DFT results

We ran an independent-particle absorption spectrum with spin-orbit coupling (PBE, with HSE06's shift) on Au3IrI6 (P312) (gap: HSE06, wavelength: 589, thickness: 500) and found that its absorption coefficient at 589 nm with SOC is 0.00 per μm.